Calculated properties

compound & symmetry & case & method & remark & result \\
\hline
3C-SiC & F$\bar{4}$3m & C-site Cd, q = +1, 3 unpaired spins & HSE06 (partly with r²SCAN force constants) + T-matrix & not checked against measurements; the defect's scattering is probably a little low; a weak resonance can come from the cell's size; leaves out scattering by the defect's spin or reorientation; from a small supercell, whose images affect the defect strongly & resonant phonon-scattering frequency 2.7 THz \\
Ir & Fm$\bar{3}$m & cobalt on an iridium site at a coherent twin boundary (CTB) on (111) & DFT-r2SCAN & this method missed its lab check & change in the fault energy per 1% of sites (estimated for a dilute random solution) -5.0 mJ/m² \\
an extra Ca atom in amorphous SiO2 of ordinary density, built by bond switching & - & charge +2, Fermi level at mid-gap, mean over cells' lowest sites & DD-PBE0 on r²SCAN geometries & not checked against measurements; the glass is a bond-switching model & solution energy (against a free Ca atom) -4.89 eV \\
W & - & N in an interstitial position, most stable configuration on the diffusion path & DFT-PBEsol & this method missed its lab check & lowest principal value of the elastic dipole (positive if it expands the crystal) 7.7 eV; middle principal value of the elastic dipole (positive if it expands the crystal) 7.7 eV; highest principal value of the elastic dipole (positive if it expands the crystal) 29.4 eV \\